Simulation summary

Formula & Space group & System & Method & Remark & Volume [Å³ per atom] \\
\hline
GaAlBAs3 & P3m1 & - & PET-MAD-S 1.6 (machine-learned potential) & - & 19.8 \\
zinc-blende SiGe & F-43m & - & PBEsol & doubtful & 21.2 \\
cubic Ag1 Cu2 Sn1 & Fm-3m, #225 & under biaxial strain of +1.5% in the (111) plane & PBE & - & 16.6 \\
monoclinic Hf1 Si8 Ta1 Ti1 V1 & Cm, #8 & - & PBEsol & - & 14.3 \\
rhombohedral Ca1 Cd1 Ge2 Li4 & R-3m, #166 & under biaxial strain of +2% in the (0001) plane & PBE & - & 18.6 \\
Sr2ZrSnO6 & I4/m & +1% biaxial strain in the (110) plane & PBEsol & - & 13.6 \\
Sn2Ge2S7Se & P3m1 & - & LDA & - & 20.6 \\
Al3N2P & P3m1 & - & PBEsol & - & 13.2 \\
LiCu3O2 & R-3m & at 2.5 GPa & PBE+D3(BJ) & - & 12.2 \\
trigonal ordered Si1.5Ge0.5C & P3m1, #156 & - & r2SCAN & - & 13.1 \\
tetragonal ordered Hf0.5Ti0.5V2H4 & I-4, #82 & - & PET-OMAD-S (machine-learned potential) & - & 7.6 \\
orthorhombic Nb1 Pt1 Ru5 Ta1 & Pmm2, #25 & under biaxial strain of -2% in the (001) plane & PBEsol & - & 14.2 \\